First-principles data

## orthorhombic AlY$_3$C$_3$ [Pnma]
r2SCAN meta-GGA results
mass density: 4.99 g/cc
energy above the lowest-energy combination of other phases: 98 meV atom⁻¹
cohesive energy per atom: 5.96 eV atom⁻¹

## monoclinic LiAgMg$_2$PdP$_2$O$_{12}$S [C2/c]
r2SCAN+rVV10 results
shear modulus G: 51 GPa
modulus of elasticity in tension: 132 GPa

## hexagonal Tc$_3$W [P6$_3$/mmc]
r2SCAN meta-GGA results
mass density: 13.51 g/cc
energy above the lowest-energy combination of other phases: 141 meV atom⁻¹
cohesive energy per atom: 6.55 eV atom⁻¹
DOS at the Fermi level: 1.16 per eV per atom

## orthorhombic LuTe$_2$ [Pnnm]
r2SCAN meta-GGA results
formation energy: -1.25 eV atom⁻¹

## ZrTa2O7 [Cm]
r2SCAN meta-GGA results
mass density: 6.62 g/cc
energy above the lowest-energy combination of other phases: 39 meV atom⁻¹
cohesive energy per atom: 7.40 eV atom⁻¹

## triclinic ordered K$_{0.5}$Li$_{0.5}$CaMnV$_2$P$_3$O$_{12}$ [P1]
r2SCAN+U results
shear modulus G: 46 GPa
modulus of elasticity in tension: 120 GPa

## trigonal Bi$_7$Cs$_3$O$_9$Te$_3$ [P$\bar{3}$]
r2SCAN meta-GGA results
computed band gap: 1.69 eV

## tetragonal BiPO$_4$ [I4$_1$/amd]
r2SCAN meta-GGA results
computed min. direct gap: 5.22 eV

## Ca3SiO5 [P4/ncc], (100) surface
G0W0 from r2SCAN, with the vacuum from r2SCAN results
remark: about 2.0 eV more on a face of like energy
G₀W₀ ionization energy (IE) of the lowest-energy facet: 5.85 eV
G0W0 electron affinity of the most stable surface: -0.84 eV

## orthorhombic CsB$_2$C$_4$N [Amm2]
r2SCAN+rVV10 results
net magnetic moment μ: 0.00 Bohr magnetons per atom

## orthorhombic Pt$_2$Ta [Pnma], (101) facet
r2SCAN meta-GGA results
E$_{surf}$: 2.33 J/m^2

## trigonal SnRh$_3$Li$_2$ [P$\bar{3}$m1], (11$\bar{2}$0) facet
RPBE results
RPBE-calculated hydrogen adsorption energy ΔE_H*: -0.77 eV
RPBE E$_{ad}$(OH): -0.90 eV
energy of adsorption of H minus that of OH using the Hammer–Hansen–Nørskov revised PBE (RPBE) functional: 0.13 eV